Calculated properties

According to r2SCAN+U, CoFe2O2F4 [P2_1, #4] has a degree of spin polarisation of a current flowing in the best direction of 0.0 %, a largest altermagnetic band splitting of 0.00 eV, an average altermagnetic spin splitting of 0.000 eV and an E(lowest non-altermagnetic order) − E(lowest altermagnetic order) of -0.4 meV per magnetic atom. According to r2SCAN+rVV10, Na2WCl6 (sodium tungsten chloride) [P2_1/c, #14] has a degree of spin polarisation of a current flowing in the best direction of 0.0 %, a largest altermagnetic band splitting of 0.00 eV, an average altermagnetic spin splitting of 0.000 eV and an E(lowest non-altermagnetic order) − E(lowest altermagnetic order) of -4.1 meV per magnetic atom. According to DFT (r2SCAN), Li4CrO4 (lithium chromium oxide) [Cmcm, #63] has a degree of spin polarisation of a current flowing in the best direction of 0.0 %, a largest altermagnetic band splitting of 0.00 eV and an average altermagnetic spin splitting of 0.000 eV. According to r2SCAN+U, Ba2CrTaO6 [P63/mmc] has a degree of spin polarisation of a current flowing in the best direction of 0.0 %, a largest altermagnetic band splitting of 0.00 eV, an average altermagnetic spin splitting of 0.000 eV and an E(lowest non-altermagnetic order) − E(lowest altermagnetic order) of -6.0 meV per magnetic atom. At the DFT (r2SCAN) level, FeGa2 intermetallic [I4/mmm, #139] shows a degree of spin polarisation of a current flowing in the best direction of 0.0 %, a largest altermagnetic band splitting of 0.00 eV, an average altermagnetic spin splitting of 0.000 eV and an E(lowest non-altermagnetic order) − E(lowest altermagnetic order) of -194.0 meV per magnetic atom. At the DFT (r2SCAN) level, β-copper pyrophosphate shows a degree of spin polarisation of a current flowing in the best direction of 0.0 %, a largest altermagnetic band splitting of 0.00 eV and an average altermagnetic spin splitting of 0.000 eV. At the DFT (r2SCAN) level, CsMnF4 [Pbam] shows a degree of spin polarisation of a current flowing in the best direction of 0.0 %, a largest altermagnetic band splitting of 0.00 eV, an average altermagnetic spin splitting of 0.000 eV and an E(lowest non-altermagnetic order) − E(lowest altermagnetic order) of -52.8 meV per magnetic atom. According to r2SCAN+U, CaFeO2 (calcium iron oxide) [I4_1/amd, #141] has a degree of spin polarisation of a current flowing in the best direction of 0.0 %, a largest altermagnetic band splitting of 0.00 eV, an average altermagnetic spin splitting of 0.000 eV and an E(lowest non-altermagnetic order) − E(lowest altermagnetic order) of -1.1 meV per magnetic atom. At the r2SCAN+rVV10 level, AgHgNiCl6 (silver mercury nickel chloride) [Pc, #7] shows a degree of spin polarisation of a current flowing in the best direction of 0.0 %, a largest altermagnetic band splitting of 0.00 eV, an average altermagnetic spin splitting of 0.000 eV and an E(lowest non-altermagnetic order) − E(lowest altermagnetic order) of -15.0 meV per magnetic atom. According to r2SCAN+U, CaCrF4 [I4/mcm] has a degree of spin polarisation of a current flowing in the best direction of 0.0 %, a largest altermagnetic band splitting of 0.00 eV, an average altermagnetic spin splitting of 0.000 eV and an E(lowest non-altermagnetic order) − E(lowest altermagnetic order) of -4.4 meV per magnetic atom. According to r2SCAN+U, NiCrO(AsO4) [C2/c] has a degree of spin polarisation of a current flowing in the best direction of 0.0 %, a largest altermagnetic band splitting of 0.00 eV, an average altermagnetic spin splitting of 0.000 eV and an E(lowest non-altermagnetic order) − E(lowest altermagnetic order) of -4.7 meV per magnetic atom. According to DFT (r2SCAN), ZnCo4O5 [I-4] has a degree of spin polarisation of a current flowing in the best direction of 0.0 %, a largest altermagnetic band splitting of 0.00 eV, an average altermagnetic spin splitting of 0.000 eV and an E(lowest non-altermagnetic order) − E(lowest altermagnetic order) of 0.0 meV per magnetic atom. At the r2SCAN+U level, Li2CrO2F [P-3m1, #164] shows a degree of spin polarisation of a current flowing in the best direction of 0.0 %, a largest altermagnetic band splitting of 0.00 eV and an average altermagnetic spin splitting of 0.000 eV. At the r2SCAN+U+rVV10 level, MoBr2Cl [C2/c, #15] shows a degree of spin polarisation of a current flowing in the best direction of 0.0 %, a largest altermagnetic band splitting of 0.00 eV, an average altermagnetic spin splitting of 0.000 eV and an E(lowest non-altermagnetic order) − E(lowest altermagnetic order) of -11.0 meV per magnetic atom. At the r2SCAN+U+rVV10 level, Cs2MnBr2Cl4 [I4/mmm, #139] shows a degree of spin polarisation of a current flowing in the best direction of 0.0 %, a largest altermagnetic band splitting of 0.00 eV and an average altermagnetic spin splitting of 0.000 eV. According to DFT (r2SCAN), Ag2FeSiS4 [Pc, #7] has a degree of spin polarisation of a current flowing in the best direction of 0.0 %, a largest altermagnetic band splitting of 0.00 eV, an average altermagnetic spin splitting of 0.000 eV and an E(lowest non-altermagnetic order) − E(lowest altermagnetic order) of -1.3 meV per magnetic atom. According to DFT (r2SCAN), KScCl3 [Pnma] has a degree of spin polarisation of a current flowing in the best direction of 0.0 %, a largest altermagnetic band splitting of 0.00 eV, an average altermagnetic spin splitting of 0.000 eV and an E(lowest non-altermagnetic order) − E(lowest altermagnetic order) of -1.0 meV per magnetic atom. At the r2SCAN+U level, Fe2F7 (iron fluoride) [Imma, #74] shows a degree of spin polarisation of a current flowing in the best direction of 0.0 %, a largest altermagnetic band splitting of 0.00 eV, an average altermagnetic spin splitting of 0.000 eV and an E(lowest non-altermagnetic order) − E(lowest altermagnetic order) of -1.8 meV per magnetic atom. According to r2SCAN+U, MnCrI4 (manganese chromium iodide) [P2/c, #13] has a degree of spin polarisation of a current flowing in the best direction of 0.0 %, a largest altermagnetic band splitting of 0.00 eV, an average altermagnetic spin splitting of 0.000 eV and an E(lowest non-altermagnetic order) − E(lowest altermagnetic order) of -0.8 meV per magnetic atom. At the r2SCAN+U level, Li3MnFe2F12 (lithium manganese iron fluoride) [P2_12_12, #18] shows a degree of spin polarisation of a current flowing in the best direction of 0.0 %, a largest altermagnetic band splitting of 0.00 eV, an average altermagnetic spin splitting of 0.000 eV and an E(lowest non-altermagnetic order) − E(lowest altermagnetic order) of -1.6 meV per magnetic atom. According to DFT (r2SCAN), anhydrous copper nitroprusside (CuFeON(CN)5) has a degree of spin polarisation of a current flowing in the best direction of 0.0 %, a largest altermagnetic band splitting of 0.00 eV and an average altermagnetic spin splitting of 0.000 eV. At the r2SCAN+U level, vanadium oxyhydroxide (VO(OH)) [Pc, #7] shows a degree of spin polarisation of a current flowing in the best direction of 0.0 %, a largest altermagnetic band splitting of 0.00 eV, an average altermagnetic spin splitting of 0.000 eV and an E(lowest non-altermagnetic order) − E(lowest altermagnetic order) of -34.7 meV per magnetic atom. At the DFT (r2SCAN) level, tetragonal BaCoS2 [P4/nmm, #129] shows a degree of spin polarisation of a current flowing in the best direction of 0.0 %, a largest altermagnetic band splitting of 0.00 eV and an average altermagnetic spin splitting of 0.000 eV. According to r2SCAN+U+rVV10, VF4 [I41md] has a degree of spin polarisation of a current flowing in the best direction of 0.0 %, a largest altermagnetic band splitting of 0.00 eV, an average altermagnetic spin splitting of 0.000 eV and an E(lowest non-altermagnetic order) − E(lowest altermagnetic order) of -10.2 meV per magnetic atom.